Task: estimate the rev-vdW-DF2 result for bond scission in SiF2I* yielding SiFI* + F* on Si-terminated HfSi(210) (axes chosen so that b < c < a) (remark: this method missed its lab check).
Answer: transition-state energy relative to the adsorbed reactant 0.33 eV

Task: estimate the PBEsol on HSE06 geometries result for V_Al-Ge_Al in wurtzite aluminum nitride (charge -1, spin 1/2, about Cs symmetry, nucleus: Ge with 4 N at 1.79 to 1.91 Å, part of the defect, 4.9 Å from the atom with the most spin).
Answer: CQ(⁷³Ge) 37.3 MHz and Voronoi atomic spin population ρ 0.000 electrons

Task: estimate the PBEsol ΔSCF on r2SCAN+rVV10 geometries result for a C atom (bonded to O and 2 C, and to Ta of the surface) of intact adsorbed acetone on clean, distorted cubic TaN(100) surface (adsorption density 0.65 nm⁻²) (remark: its lab check passed, but had no case like this; the thin slab distorts; the surface is metastable, as it has a lower form; the slab is probably too thin, so it may be 0.4 eV off).
Answer: C 1s BE (vs. EF, one-point calibration to experiment) 285.11 eV

Q: What does LC-ωPBE-D3(BJ)/SMD//B3LYP-D4 give for rupture of the silicon–oxygen bond of the low-k organosilicate model compound Si(CH3)(OH)2-OSiH3 by H3PO4 in an aqueous medium (4 additional explicit water molecules, 1 M etchant, associative pathway, not the lowest path found) (remark: this method missed its lab check)?
A: The maximum Gibbs energy rise from the reactants or any minimum to a later transition state at 25 °C is 83.2 kJ/mol.

Task: estimate the LAK on r2SCAN geometries result for CdTe (space group F-43m) doped with 2.3×10²⁰ cm⁻³ Li occupying 1.56% of the Cd sublattice (periodically repeated neutral impurity, at the pure host's r2SCAN+rVV10 lattice constants, SOC not included) (remark: not checked against measurements).
Answer: VBM shift upon doping, with host-core alignment 0.019 eV, spectral weight retained by the valence band edge 98 %, VBM weight on Li 0.1 %, ΔEC on doping (host-core aligned) 0.041 eV, band-unfolding weight of the CBM state 99 % and lithium character of the conduction band edge 0.1 %

Q: What does PBEsol ΔSCF on r2SCAN+rVV10 geometries give for a C atom (bonded to H, C and N, and to Ni of the surface) of intact adsorbed pyrrole on bare NiSi(010), in the setting Pnma, whose b is the shortest axis (coverage 0.89 per nm²) (remark: not checked against measurements; the thin slab distorts; the surface is metastable, as it has a lower form)?
A: The core-level C 1s binding-energy shift (relative to C bonded to H, N and C in gaseous pyrrole, after adding the adsorbate-free surface's work function) is -0.58 eV.

Task: estimate the DFT-r2SCAN result for an O atom (bonded to 3 In and 1 Zn; 2.87 Å from the defect) at interstitial H (charge +1; as a hydroxyl; nearest metals Zn at 2.4 Å, In at 2.5 Å, Zn at 2.5 Å, In at 2.9 Å and Zn at 3.1 Å) in amorphous In-Zn oxide (In:Zn = 2:1) (remark: such values missed their lab check; a learned potential made the glass).
Answer: ¹⁷O quadrupole coupling C_Q (eQV_zz/h) 3.41 MHz and ηQ 0.52

Task: estimate the DFT-r2SCAN result for V_La-Hf_La in hexagonal lanthanum oxide (charge-state-specific ground-state geometry) (remark: not checked against measurements).
Answer: minimum principal component of the elastic dipole tensor for q = 0 (positive = expansive) 0.8 eV, middle principal value of the elastic dipole tensor Pij at q = 0 (positive = expands the crystal) 4.8 eV and largest eigenvalue of the defect force-dipole tensor at charge 0 (positive when the defect expands the lattice) 6.4 eV

Task: estimate the LC-ωPBE-D3(BJ)/SMD//B3LYP-D4 result for Si–O bond scission in aqueous SiF3-OSi(OH)F2, a molecular model of SiO2, by H2O with the aid of H3PO4 (with 3 extra explicit water molecules and 1 M etchant, via an associative route) (remark: this method missed its lab check).
Answer: ΔG of the reactant complex vs. separated reactants (25 °C) 4.3 kJ/mol, ΔG of the first intermediate (adduct) vs. separated reactants at 25 °C 3.5 kJ/mol, Gibbs energy ΔG of transition state 2 (transfer of hydrogen) relative to the infinitely separated reactants at 25 °C 3.7 kJ/mol, second-intermediate free energy referenced to the free reactants (adduct, 25 °C) -6.0 kJ/mol, free energy of adduct intermediate IM3 with respect to the isolated reactants at 25 °C 30.3 kJ/mol and fourth transition-state free energy with respect to infinitely separated reactants (silicon–oxygen bond cleavage, 25 °C) 39.5 kJ/mol

Q: What does DFT-r2SCAN give for F on O's site next to a vacancy of Be in wurtzite BeO (P63mc) (charge -1)?
A: The mean Bader charge per atom for 3 Be atoms lying 2.1 Å from the defect center is 1.73 e, the mean Bader charge per atom for 3 O atoms lying 2.3 Å from the defect center is -1.68 e, the mean Bader charge per atom for 3 Be atoms lying 2.8 Å from the defect center is 1.72 e, the mean Bader charge per atom for 2 O atoms lying 3.1 Å from the defect center is -1.72 e, the mean Bader charge per atom for 2 Be atoms lying 3.2 Å from the defect center is 1.72 e and the mean Bader charge per atom for 2 O atoms lying 3.3 Å from the defect center is -1.72 e.

Task: estimate the optB88-vdW//rev-vdW-DF2 result for the dissociative step Si2Cl6* → 2 SiCl3* on the Si-terminated NbSi2(10-12) slab precovered to 5.2 I nm⁻² (in-plane cell area 1.53 nm²) (remark: the same calculation in rev-vdW-DF2 missed its lab check on clean surfaces' barriers; only an estimate, as no saddle converged).
Answer: transition-state energy relative to the adsorbed reactant 1.76 eV and ETS relative to the gas-phase reactant 0.98 eV

Task: estimate the HSE06 ΔSCF on r2SCAN geometries result for an O atom (neighbours Zn at 1.85 Å (which has 4 O), Zn at 1.94 Å (5 O), In at 2.16 Å (4 O); 3.3 Å from the defect) at an O vacancy holding one H (charge -1; as H on metal; the missing O was bonded to 3 In; nearest metals In at 2.1 Å, In at 2.6 Å, In at 2.6 Å, Ga at 2.6 Å and Ga at 3.1 Å) in a-InGaZnO (In:Ga:Zn = 2:1:3) (remark: not checked against measurements; a learned potential made the glass; the structure isn't a minimum in HSE06; it may ionize in a larger cell; metals trap two of the electrons, and in HSE06 such forms are almost never as stable as charge +1; without the cell's charged background, about 0.2 eV higher per unit of positive charge).
Answer: O 1s XPS binding energy shift vs. the mean over O atoms in the defect-free film -0.95 eV

Q: What does r2SCAN on r2SCAN+rVV10 geometries give for a surface O atom (bonded to Si, and to Mo of the adsorbate; 0.2 Å below the adsorbate-free surface's top heavy atom) beside the adsorbed product of the step O-Mo(NtBu)2(NMe2)* + H2O → O-Mo(NtBu)(NHtBu)(NMe2)(OH)* (earlier: Mo(NtBu)2(NMe2)2 binds at O-H and loses NMe2 as HNMe2) on α-cristobalite SiO2(101) with 4.9 single silanols per nm² (coverage 0.61 per nm²) (remark: the product may have lower forms)?
A: The ground-state partial charge on O from Bader analysis is -1.43 e and the QTAIM charge of O in the presence of the core hole, including the hole's charge is -0.85 e.

Q: What does r2SCAN+rVV10 give for one H2 molecule in Y2O3 in the amorphous state (at one cell's bottleneck, in a ring of 3 Y and 3 O atoms, centred 1.81 Å from the nearest atom of the undisturbed glass, closest contact H to Y 2.10 Å) (remark: not checked against measurements; a learned potential made the glass; for the intact gas, which may also react with the glass)?
A: The activation energy for permeation, from the gas phase to the top of the easiest path through the glass is 1.55 eV, the ETS − E_min for diffusion (TS: highest point of the easiest path through the glass, min: lowest-energy site) is 1.48 eV and the zero-point energy correction to the permeation barrier is 0.22 eV.

Task: estimate the DFT-r2SCAN result for SiC (F-43m) (in biaxial tension in (100), equal strains in the plane, free along its normal).
Answer: elastic strain energy per atom under a biaxial strain of 24% 1099.6 meV/atom, elastic strain energy per atom under a biaxial strain of 26% 1241.7 meV/atom, elastic strain energy per atom under a biaxial strain of 28% 1384.5 meV/atom, elastic strain energy per atom under a biaxial strain of 30% 1525.7 meV/atom and elastic strain energy per atom under a biaxial strain of 32% 1647.8 meV/atom

Task: estimate the DFT-r2SCAN result for La migration by the vacancy mechanism in MoN (Pnma) (on Mo's site, paired with a vacancy of Mo, axes b < c < a) (remark: a structure wasn't relaxed in its final electronic state).
Answer: Bader atomic charge of lanthanum in the transition-state configuration 1.65 e, μ(La) at the transition state 0.04 μ_B, defect relaxation volume in the saddle-point configuration 11.7 Å³, nearest lanthanum-nitrogen distance at the transition state 2.28 Å and nearest lanthanum-molybdenum distance at the transition state 2.69 Å

Q: What does r2SCAN+rVV10 give for the etch step (*Si)3Si(OH) + H2O(g) + H2O(g) → (*Si)2Si(OH)2 + *SiH + H2O(g) (H2O breaking the Si-Si back bond, with a second H2O as the proton's relay) on Si(111) surface with each topmost Si atom capped by a single OH (simulation cell of 1.15 nm²) (remark: the saddle covers only a later part of the step)?
A: The lower bound on the magnitude of the TS imaginary frequency is 1226 cm⁻¹.

Q: What does DFT-PBEsol give for W diffusion along the coincidence interface of Mo(001) with TiN(001) (domain-matched at 8:9 surface unit cells, 45° twist, TiN carrying strains of -0.7% and -0.7%) (remark: the same calculation in r2SCAN missed its lab check; an idealized interface)?
A: The activation energy for diffusion along [010] (including any defect formation energy) is 2.44 eV, the activation energy for diffusion along [-100] (including any defect formation energy) is 2.44 eV, the minimum activation energy over directions, referenced to bulk diffusion is -2.03 eV and the lowest grain-boundary diffusion activation energy relative to bulk, including the segregation energy is -1.87 eV.

Task: estimate the DFT-HSE06 result for Ti_Zr-N_O in m-zirconia (charge 0, spin 1/2, on the O site with 3 Zr at a mean 2.09 Å, about C1 symmetry, nucleus: O with 1 Ti at 1.86 Å and 2 Zr at 2.15 to 2.22 Å, 2.66 Å from the atom with the most spin) (remark: this charge is never the stable one).
Answer: ¹⁷O hyperfine coupling (Axx + Ayy + Azz)/3 -13.0 MHz, A_dip(¹⁷O) (A∥ = A_iso + 2A_dip) -9.31 MHz, electric quadrupole interaction constant eQV_zz/h of O-17 -1.43 MHz, quadrupolar asymmetry parameter ηQ 0.59, Voronoi atomic spin population ρ 0.057 electrons and s contribution to the site's PAW-sphere spin magnetisation 0.002 electrons

Q: What does PBEsol ΔSCF on r2SCAN+rVV10 geometries give for a Zr atom (bonded to 4 Cl, and to 4 W of the surface) of intact adsorbed ZrCl4 on clean (110) surface of tungsten (adsorption density 0.88 nm⁻²) (remark: its lab check passed, but had no case like this; partly dissociated, with a bond stretched by over 18%; its calibration, in a metal, may not carry over; less sure for a transition metal in a compound)?
A: The Zr 3d5/2 BE (vs. EF, one-point calibration to experiment) is 179.58 eV.

Task: estimate the CCSD(T)//ωB97X-D3(BJ) result for the gas-phase dissociative ionization e⁻ + SbCl3(NMe3) → SbCl2(NMe3) + Cl⁺ + 2 e⁻ (remark: not checked against measurements).
Answer: thermodynamic threshold (T = 0 K) 16.40 eV

Q: What does HSE06 ΔSCF on r2SCAN geometries give for a Ga atom (with a share of the trapped electrons; neighbours O at 1.84, 1.97 and 1.98 Å; nearest metal Zn at 2.65 Å; 1.62 Å from the defect) at an O vacancy (charge 0; the missing O was bonded to 1 Ga and 3 Zn; nearest metals Zn at 1.6 Å, Ga at 1.6 Å, Zn at 1.8 Å, Ga at 3.0 Å and Zn at 3.0 Å) in non-crystalline Ga-Zn oxide of metal composition Ga:Zn = 1:1 (remark: not checked against measurements; a learned potential made the glass)?
A: The Ga 2p XPS binding energy shift vs. the mean over Ga atoms in the defect-free film is -0.19 eV.

Q: What does r2SCAN+rVV10 give for the reaction O-H* + ZnCl2 → O-ZnCl* + HCl (first ligand exchange) on hydroxylated m-HfO2(-111) surface with 2.3 nm⁻² terminal and 2.3 nm⁻² bridging OH (in-plane supercell area of 1.31 nm²) (remark: charges from the smooth valence density)?
A: The net charge on the reacting O atom from Bader analysis of the transition state is -1.20 e, the net charge on the reacting H atom from Bader analysis of the transition state is 0.40 e, the net charge on the reacting Zn atom from Bader analysis of the transition state is 1.21 e and the net charge on the reacting Cl atom from Bader analysis of the transition state is -0.38 e.

Q: What does PBEsol on HSE06 geometries give for Ge_Ga-Be_Ga in monoclinic gallium oxide (charge +1, spin 1/2, on the Ga site with 4 O at a mean 1.84 Å and the Ga site with 4 O at a mean 1.84 Å, about C1 symmetry, nucleus: Ga with 6 O at 1.91 to 2.09 Å, 2.09 Å from the atom with the most spin)?
A: The e²qQ/h for ⁶⁹Ga is -16.4 MHz and the Voronoi atomic spin population ρ is -0.006 electrons.